Computed values

formula	space group	case	functional	remark	net spin moment of the cell [μB]	largest spin moment on one atom [μB]
B-tantalum pentoxide	-	Ga_Ta defect, 12.5% Ga	PBEsol	-	2	0.640
MnTe	I-4m2	Bi substituting for Te, 1 in 16	LDA+U	doubtful	0.115	4.433
InGaZnO4 (IGZO)	R3m, No. 160	Fe_In defect, 1 in 4	r2SCAN+rVV10	-	5	4.111
Sr2Bi2O5	Pnma, No. 62	Ge_Bi defect (site 1 of 2), 1 in 8	r2SCAN+rVV10	-	1	0.126